Formula; Symmetry; Method; Result
AsBiC2Ti4; P-6m2; DFT (r2SCAN); bulk resistivity times mean free path along the axis where the product is largest 52.6 ×10⁻¹⁶ Ω m²
antiperovskite NPSr3; Pm-3m; r²SCAN+rVV10; "average partial charge on strontium by Bader partitioning 1.38 e; average partial charge on phosphorus by Bader partitioning -2.11 e; average partial charge on nitrogen by Bader partitioning -2.03 e"
CsZn3F9 (cesium zinc fluoride); P6/mmm; DFT (r2SCAN); "ω_p 2.63 eV; root mean square (RMS) electron velocity on the Fermi surface 3.20 ×10⁵ m/s; ρ_0 × λ 23.2 ×10⁻¹⁶ Ω m²; min. plasma freq. 2.38 eV; highest plasma frequency ω_p in any direction 3.09 eV; resistivity–mean free path product along the best axis 17.0 ×10⁻¹⁶ Ω m²"
BiInO4 (bismuth indium oxide); P2/c; DFT (r2SCAN); r2SCAN-calculated gap in the absence of spin-orbit effects 0.23 eV
Pu2SbTe; P4/mmm; r²SCAN+rVV10; "average partial charge on plutonium by Bader partitioning 1.38 e; average partial charge on antimony by Bader partitioning -1.48 e; average partial charge on tellurium by Bader partitioning -1.27 e"
MgZnNiTi3O9; P3; r²SCAN+U; "Zn 3d orbital occupancy per atom 9.9; band center ε_3d − E_VBM of occupied Zn states -4.20 eV; Ni 3d orbital occupancy per atom 8.2; band center ε_3d − E_VBM of occupied Ni states -2.36 eV; Ti 3d orbital occupancy per atom 1.9; band center ε_3d − E_VBM of occupied Ti states -3.10 eV"
Ca-La-Ir-Cu compound CaLaIrCu; Amm2; DFT (r2SCAN); "nearest-neighbour Ir–Cu distance 2.56 Å; nearest-neighbour Ca–Cu distance 2.86 Å; nearest-neighbour La–Ir distance 2.86 Å"
Rb2AuGaH6 (rubidium gold gallium hydride); Cm; DFT (r2SCAN); "energy above the ground-state hull 32 meV/atom; atomization energy per atom 2.43 eV/atom; ρ 4.05 g/cm3; ΔE_f with SOC -0.248 eV/atom"